Y2BeO4 [Pnma], at 300 K by DFT (r2SCAN) => lattice thermal conductivity along the a axis 3.0 W/(m K), κ<sub>L</sub> along b 5.4 W/(m K), lattice part of the thermal conductivity along c 3.8 W/(m K)
LiSrC<sub>3</sub>O<sub>3</sub>N<sub>3</sub> [C2/c, monoclinic], at 300 K by DFT (r2SCAN) => lattice thermal conductivity along the a axis 2.4 W/(m K), κ<sub>L</sub> along b 2.0 W/(m K), lattice part of the thermal conductivity along c 1.5 W/(m K)